DFT results

W2MoSi6 (C222), (001) surface, 13.3 Å film
functional: vdW-DF
calculated band gap: 0.00 eV

NbSiAs(100) (P4/nmm, #129), d_slab = 10.4 Å
functional: DFT-PBE
density of states within about 0.2 eV of the Fermi level: 0.415 states/eV per atom

AlB2P3 (Cmc21, #36), silicon incorporated on the aluminum sublattice, 1/12 substitution
functional: DFT-PBE
substitution energy: 1.37 eV

MoSSe (P-6m2, #187), tellurium incorporated on the sulfur sublattice, 1/8 substitution
functional: PBE+D3(BJ)
lattice constant a: 3.230 Å
lattice constant c: 12.61 Å
mean distance from the doped site to its 3 nearest neighbours: 2.702 Å
change in volume per atom: 2.921 %

body-centered cubic Mo(110), d_slab = 6.6 Å
functional: MACE-MPA-0 (machine-learned potential)
surface energy: 2.83 J/m²
experiment: Mo (bcc, Im-3m): mean surface energy 2.2 J/m²

GeCrTe3 (R-3, #148), nanosheet, 1 ML
functional: DFT (LDA)
largest spin moment on one atom: 3.047 μB

TiSiO4 (Pmn21), (100) surface, 5.7 Å film
functional: DFT-PBE
ionization energy: 7.37 eV

ZrCuSiAs (P4/nmm), neutral Cu-on-Si antisite, 32-atom cell
functional: DFT-PBEsol
density of states within about 0.4 eV of the Fermi level: 0.248 states/eV per atom

scandium aluminum oxide (ScAlO3) (R-3, #148)
functional: rigid-ion Morse (force field)
remark: without LO-TO splitting
highest zone-center phonon: 844 cm⁻¹

rock-salt TaC (Fm-3m), (001) surface, 4.5 Å film
functional: DFT-r2SCAN
mean distance to the nearest neighbour: 2.142 Å
distance between the film's outermost nuclei: 2.265 Å
shortest distance between two atoms: 2.142 Å

indium gallium phosphide (InGa4P5) (Cm, #8)
functional: DFT-r2SCAN
shortest distance between two atoms: 2.348 Å

titanium palladium platinum silicide (Ti4PdPt3Si4) (P-43m, #215)
functional: DFT-r2SCAN
electron effective mass: 0.55 electron masses